Computed values

Task: estimate the DFT-PBEsol result for Mg2NiAg in Fm-3m.
Answer: enthalpy of formation -0.14 eV atom⁻¹

Task: estimate the DFT-HSE06 result for a neutral vacant Au site (next to 12 Au) in CaAu7 in Fm-3m, No. 225 (32-atom supercell).
Answer: density of states within about 0.4 eV of the Fermi energy 0.290 states/eV per atom